DFT results

| Compound | Symmetry | Theory | E_f [eV atom⁻¹] |
|---|---|---|---|
| TiWCr₂ | Fm3̄m, cubic | r2SCAN | 0.10 |
| YbBiBr₆ | R3, rhombohedral | r2SCAN+rVV10 | -1.34 |
| C₅H₈Cu₂N₄ | Pna2₁, orthorhombic | r2SCAN+rVV10 | -0.01 |
| Y₂PdPt₃Ga₄ | P4̄m2, tetragonal | r2SCAN | -1.01 |
| AuPuBr₆ | C2/m, monoclinic | r2SCAN+rVV10 | -1.00 |
| Ba₂In₂O₅ | Pmm2, orthorhombic | r2SCAN | -2.26 |
| Ra₃Sc₂S₆ | I4/mmm, tetragonal | r2SCAN+rVV10 | -2.30 |
| MgPdPtAg | Pmmm, orthorhombic | r2SCAN | -0.46 |
| Sc₂NiIr₃ | R3̄m, rhombohedral | r2SCAN | -0.79 |
| Ca₄NF₅ | Immm, orthorhombic | r2SCAN | -3.41 |
| Fe4Rh | I4/m | r2SCAN | -0.12 |
| Mn₃Pd₄Zn | I4/mmm, tetragonal | r2SCAN | -0.55 |
| Ba₃PrInS₆ | R3̄c, rhombohedral | r2SCAN+rVV10 | -2.13 |
| V₈Ga₃ | C2/m, monoclinic | r2SCAN | -0.21 |
| TlBa₂Cu₂AmO₇ | Pmm2, orthorhombic | r2SCAN+U | -2.03 |
| ZrTaNb₁₄ | Cmmm, orthorhombic | r2SCAN | 0.03 |